Simulation summary

According to DFT (r2SCAN), hexagonal CaZnSi(101̄0) in P6₃/mmc, #194 (outermost layer ZnSi, subsurface ZnSi) has a work function of 4.8 eV.

At the DFT (r2SCAN) level, tetragonal Nb₅Pd₄P₄(110) in I4/m, #87 (outermost layer Pd, subsurface NbP) shows a work function of 4.1 eV.

At the DFT (r2SCAN) level, the (001) surface of Hf4CuP in P4/mcc (ending in CuP over 4 Hf) shows a work function of 4.4 eV.

At the r2SCAN+rVV10 level, monoclinic CuMnTe₄(001) in P2/m, #10 (outermost layer a half-occupied layer of Cu, subsurface Te) shows a work function of 5.2 eV.

At the DFT (r2SCAN) level, tetragonal Sc₁₁Si₁₀(101) in I4/mmm, #139 (outermost layer 2 Sc, subsurface 2 Si) shows a work function of 3.4 eV.

Experimentally, Ti5Si3 (P63/mcm) has a work function of 3.71 eV. According to DFT (r2SCAN), hexagonal pentatitanium trisilicide(101̄1) (outermost layer a half-occupied layer of Ti, subsurface Si) has a work function of 3.5 eV.

According to DFT (r2SCAN), monoclinic FeNi₃(201̄) in C2/m, #12 (outermost layer Ni, subsurface Ni and Ni) has a work function of 4.6 eV.

At the DFT (r2SCAN) level, the (011) surface of Ba4Zn3Al in Pmm2 (ending in 2 Ba over 2 Zn) shows a work function of 1.9 eV.

According to DFT (r2SCAN), tetragonal YPd₅As(100) in P4/mmm, #123 (outermost layer a half-occupied layer of YPd₂, subsurface Pd₃As) has a work function of 4.0 eV.

According to DFT (r2SCAN), the (001) surface of MgZrZn3 in Cmcm (ending in MgZrZn3 over MgZrZn3) has a work function of 4.4 eV.

At the DFT (r2SCAN) level, tetragonal NiSi₃P₄(001) in I4̄2m, #121 (outermost layer NiSi, subsurface 2 P) shows a work function of 4.5 eV.

At the DFT (r2SCAN) level, tetragonal PrCo₂B₂C(001) in I4/mmm, #139 (outermost layer a half-occupied layer of PrC, subsurface B) shows a work function of 1.9 eV.

According to DFT (r2SCAN), monoclinic La₂AgSn₂(201̄) in C2/m, #12 (outermost layer La, subsurface Sn, La and Sn) has a work function of 2.9 eV.

At the DFT (r2SCAN) level, the (11-23) surface of LaIr3Si7 in R-3c (ending in Si over 2 Si) shows a work function of 4.5 eV.

At the DFT (r2SCAN) level, the (001) surface of CrMnAl in I4mm (ending in Cr over Mn) shows a work function of 3.9 eV.

According to DFT (r2SCAN), orthorhombic Ba₃Al₂SnSi(011) in Imm2, #44 (outermost layer Ba, subsurface Sn) has a work function of 2.4 eV.